DFT results

According to r²SCAN ΔSCF on r²SCAN+rVV10 geometries, a Cl atom (bonded to Sn; accepting an H bond from O; one of 4 alike) of intact adsorbed SnCl4 on hydroxyl-covered (0001) face of alpha-Al2O3 bearing 15.3 bridged OH groups per square nanometre (surface coverage 0.73 nm⁻²) (remark: not checked against measurements; a bond of the surface opens) has a core-level Cl 2p3/2 binding-energy shift (relative to Cl bonded to Sn in gaseous SnCl4) of -2.84 eV, an initial-state part of the Cl 2p3/2 shift (relative to Cl bonded to Sn in gaseous SnCl4) of -1.84 eV and a final-state (screening) part of the Cl 2p3/2 shift (relative to Cl bonded to Sn in gaseous SnCl4) of -1.00 eV. According to RPBE ΔSCF on r²SCAN+rVV10 geometries, a Cl atom (bonded to Al, and to Ir of the surface) of intact adsorbed AlMeCl2 on pristine iridium (111) substrate (surface coverage 0.98 nm⁻²) (remark: not checked against measurements) has a core-level Cl 2p3/2 binding-energy shift (relative to Cl bonded to Al in gaseous AlMeCl2, after adding the adsorbate-free surface's work function) of -1.90 eV. At the HSE06 ΔSCF on r²SCAN+rVV10 geometries level, a Cl atom (bonded to Si of the surface) of reacted Cl2 (split into CH3Cl (with CH3 from the slab, with no bond to the surface) and Cl (on Si)) on SiO2(101) (α-cristobalite, 4.9 Si–CH3 nm⁻²) (surface coverage 0.61 nm⁻²) (remark: not checked against measurements; other products may be lower) shows a core-level Cl 2p3/2 binding-energy shift (relative to Cl bonded to Cl in gaseous Cl2) of -3.00 eV. At the r²SCAN ΔSCF on r²SCAN+rVV10 geometries level, a Cl atom (in AlCl2; bonded to Al, and to Rh of the surface) of the adsorbed product of the step AlCl3 → AlCl2* + Cl* on pristine rhodium (111) substrate (surface coverage 1.01 nm⁻²) (remark: not checked against measurements; the product may have lower forms) shows a core-level Cl 2p3/2 binding-energy shift (relative to Cl bonded to Al in gaseous AlCl3, after adding the adsorbate-free surface's work function) of -2.86 eV, an initial-state part of the Cl 2p3/2 shift (relative to Cl bonded to Al in gaseous AlCl3, after adding the adsorbate-free surface's work function) of 0.24 eV and a final-state (screening) part of the Cl 2p3/2 shift (relative to Cl bonded to Al in gaseous AlCl3, after adding the adsorbate-free surface's work function) of -3.10 eV. According to r²SCAN ΔSCF on r²SCAN+rVV10 geometries, a Cl atom (bonded to Hf, and to Mo of the surface) of intact adsorbed HfCl4 on O(2×1)/Mo(110) with threefold-hollow adsorption at θ_O = 0.5 (surface coverage 0.89 nm⁻²) (remark: not checked against measurements; at best metastable, as a reacted form is lower) has a core-level Cl 2p3/2 binding-energy shift (relative to Cl bonded to Hf in gaseous HfCl4, after adding the adsorbate-free surface's work function) of -2.07 eV, an initial-state part of the Cl 2p3/2 shift (relative to Cl bonded to Hf in gaseous HfCl4, after adding the adsorbate-free surface's work function) of 0.39 eV and a final-state (screening) part of the Cl 2p3/2 shift (relative to Cl bonded to Hf in gaseous HfCl4, after adding the adsorbate-free surface's work function) of -2.46 eV. At the r²SCAN ΔSCF on r²SCAN+rVV10 geometries level, a Cl atom (bonded to Hf, and to Ti of the surface; one of 4 alike) of intact adsorbed HfCl4 on bare TiN(100) (coverage 0.86 per nm²) (remark: not checked against measurements) shows a core-level Cl 2p3/2 binding-energy shift (relative to Cl bonded to Hf in gaseous HfCl4, after adding the adsorbate-free surface's work function) of -3.74 eV, an initial-state part of the Cl 2p3/2 shift (relative to Cl bonded to Hf in gaseous HfCl4, after adding the adsorbate-free surface's work function) of -1.53 eV and a final-state (screening) part of the Cl 2p3/2 shift (relative to Cl bonded to Hf in gaseous HfCl4, after adding the adsorbate-free surface's work function) of -2.21 eV. At the r²SCAN ΔSCF on r²SCAN+rVV10 geometries level, a Cl atom (bonded to Ge of the surface) of reacted HCl (split into Cl (on Ge) and H (on Ge)) on bare Ge(100), with buckled dimers (p(2×2)) (coverage 0.78 per nm²) (remark: not checked against measurements; other products may be lower) shows a core-level Cl 2p3/2 binding-energy shift (relative to Cl bonded to H in gaseous HCl) of -4.30 eV, an initial-state part of the Cl 2p3/2 shift (relative to Cl bonded to H in gaseous HCl) of -0.81 eV and a final-state (screening) part of the Cl 2p3/2 shift (relative to Cl bonded to H in gaseous HCl) of -3.49 eV. According to PBEsol ΔSCF on r²SCAN+rVV10 geometries, a Cl atom (in Cl2Ge; bonded to Ge, and to Si of the surface) of reacted GeCl4 (split into Cl3Ge (on Ni and Si) and Cl (on Si)) on bare, unpassivated NiSi(010) (space group No. 62, Pnma setting, b shortest) (surface coverage 0.89 nm⁻²) (remark: not checked against measurements; the thin slab distorts; the surface is metastable, as it has a lower form; other products may be lower) has a core-level Cl 2p3/2 binding-energy shift (relative to Cl bonded to Ge in gaseous GeCl4, after adding the adsorbate-free surface's work function) of -2.65 eV. At the r²SCAN ΔSCF on r²SCAN+rVV10 geometries level, a Cl atom (in BCl; bonded to B) of reacted BCl3 (split into BCl (on W) and 2 × Cl (on W)) on bare W(110) (coverage 0.88 per nm²) (remark: not checked against measurements; other products may be lower) shows a core-level Cl 2p3/2 binding-energy shift (relative to Cl bonded to B in gaseous BCl3, after adding the adsorbate-free surface's work function) of -3.53 eV, an initial-state part of the Cl 2p3/2 shift (relative to Cl bonded to B in gaseous BCl3, after adding the adsorbate-free surface's work function) of -0.66 eV and a final-state (screening) part of the Cl 2p3/2 shift (relative to Cl bonded to B in gaseous BCl3, after adding the adsorbate-free surface's work function) of -2.87 eV. At the RPBE ΔSCF on r²SCAN+rVV10 geometries level, a Cl atom (bonded to Al and 2 Ru of the surface; one of 3 alike) of reacted SiMeCl3 (split into CH3Si (on Al and Ru) and 3 × Cl (on Al and Ru)) on bare RuAl(110) (coverage 1.00 per nm²) (remark: not checked against measurements; other products may be lower) shows a core-level Cl 2p3/2 binding-energy shift (relative to Cl bonded to Si in gaseous SiMeCl3, after adding the adsorbate-free surface's work function) of -2.66 eV. According to HSE06 ΔSCF on r²SCAN+rVV10 geometries, a Cl atom (in Cl3Hf; bonded to Hf; one of 3 alike) of the adsorbed product of the step O-H* + HfCl4 → O-HfCl3* + HCl on Si(111), with one OH on each top Si atom (coverage 0.87 per nm²) (remark: not checked against measurements; an idealized termination; the product may have lower forms) has a core-level Cl 2p3/2 binding-energy shift (relative to Cl bonded to Hf in gaseous HfCl4) of -3.14 eV. According to r²SCAN ΔSCF on r²SCAN+rVV10 geometries, a Cl atom (in AlCl2; bonded to Al; accepting an H bond from N; one of 2 alike) of the adsorbed product of the step N-H* + AlCl3 → N-AlCl2* + HCl on β-Si3N4(0001) with 6.0 NH2 and 6.0 NH per nm² (coverage 0.67 per nm²) (remark: not checked against measurements; the product may have lower forms) has a core-level Cl 2p3/2 binding-energy shift (relative to Cl bonded to Al in gaseous AlCl3) of -3.75 eV, an initial-state part of the Cl 2p3/2 shift (relative to Cl bonded to Al in gaseous AlCl3) of -2.53 eV and a final-state (screening) part of the Cl 2p3/2 shift (relative to Cl bonded to Al in gaseous AlCl3) of -1.22 eV. According to r²SCAN ΔSCF on r²SCAN+rVV10 geometries, a Cl atom (in Cl3OW; bonded to W, and to Ru of the surface; one of 2 alike) of reacted WOCl4 (split into Cl3OW (on O and Ru) and Cl (on Ru)) on (2×2)-O/Ru(0001) (0.25 ML, hcp hollow) (surface coverage 0.99 nm⁻²) (remark: not checked against measurements; other products may be lower) has a core-level Cl 2p3/2 binding-energy shift (relative to Cl bonded to W in gaseous WOCl4, after adding the adsorbate-free surface's work function) of -2.27 eV, an initial-state part of the Cl 2p3/2 shift (relative to Cl bonded to W in gaseous WOCl4, after adding the adsorbate-free surface's work function) of 0.10 eV and a final-state (screening) part of the Cl 2p3/2 shift (relative to Cl bonded to W in gaseous WOCl4, after adding the adsorbate-free surface's work function) of -2.37 eV. According to PBEsol ΔSCF on r²SCAN+rVV10 geometries, a Cl atom (in Cl2HOZr; bonded to Zr; accepting an H bond from O; one of 2 alike) of the adsorbed product of the step O-ZrCl3* + H2O → O-ZrCl2(OH)* + HCl (earlier: ZrCl4 binds at O-H and loses Cl as HCl) on amorphous InGaZnO4 surface with OH at an areal density of 6.9 nm⁻² (surface coverage 0.86 nm⁻²) (remark: not checked against measurements; one small patch, and a learned potential made the glass; the surface is metastable, as it has a lower form; the product may have lower forms) has a core-level Cl 2p3/2 binding-energy shift (relative to Cl bonded to Zr in gaseous ZrCl4) of -3.09 eV. According to PBEsol ΔSCF on r²SCAN+rVV10 geometries, a Cl atom (in Cl3Si; bonded to Si; Cl-Si 2.04 Å) of reacted SiCl4 (split into Cl3Si (on F) and Cl (on Al)) on AlN(0001) surface with three F atoms per four surface Al atoms (surface coverage 1.00 nm⁻²) (remark: not checked against measurements; the slab has an unscreened polarization field; other products may be lower) has a core-level Cl 2p3/2 binding-energy shift (relative to Cl bonded to Si in gaseous SiCl4) of 0.31 eV. According to RPBE ΔSCF on r²SCAN+rVV10 geometries, a Cl atom (bonded to W, and to Al of the surface; one of 4 alike) of intact adsorbed WCl5 on clean NiAl(110) surface (surface coverage 1.08 nm⁻²) (remark: not checked against measurements) has a core-level Cl 2p3/2 binding-energy shift (relative to Cl bonded to H in gaseous HCl, after adding the adsorbate-free surface's work function) of -4.26 eV. At the PBEsol ΔSCF on r²SCAN+rVV10 geometries level, a Cl atom (bonded to Hf, and to Hf of the surface; one of 2 alike) of intact adsorbed HfCl4 on bare monoclinic HfO2(-111) (coverage 0.76 per nm²) (remark: not checked against measurements; partly dissociated, with a bond stretched by over 18%) shows a core-level Cl 2p3/2 binding-energy shift (relative to Cl bonded to Hf in gaseous HfCl4) of -2.33 eV. At the r²SCAN ΔSCF on r²SCAN+rVV10 geometries level, a Cl atom (in Cl3Si; bonded to Si, and to Cu of the surface) of reacted SiCl4 (split into Cl3Si (on Cu) and Cl (on Cu)) on bare Cu(111) (coverage 1.14 per nm²) (remark: not checked against measurements; other products may be lower) shows a core-level Cl 2p3/2 binding-energy shift (relative to Cl bonded to Si in gaseous SiCl4, after adding the adsorbate-free surface's work function) of -2.89 eV, an initial-state part of the Cl 2p3/2 shift (relative to Cl bonded to Si in gaseous SiCl4, after adding the adsorbate-free surface's work function) of -0.15 eV and a final-state (screening) part of the Cl 2p3/2 shift (relative to Cl bonded to Si in gaseous SiCl4, after adding the adsorbate-free surface's work function) of -2.74 eV.